First-principles data

Q: What does harmonic transition-state theory on optB88-vdW//rev-vdW-DF2 give for the reaction Ir(MeCp)(cod)* → Ir(cyclo[C(CH2)CHCHCHCH])(cod)* + H* on Ir(100) (cod: 1,5-cyclooctadiene) (remark: the same calculation in rev-vdW-DF2 missed its lab check on barriers)?
A: The log10 of the forward rate constant in s⁻¹ (200 °C) is 7.4, the log10 of the forward rate constant in s⁻¹ (300 °C) is 8.3, the log10 of the forward rate constant in s⁻¹ (400 °C) is 9.0 and the log10 of the reaction probability per collision from the gas (300 °C) is 0.0.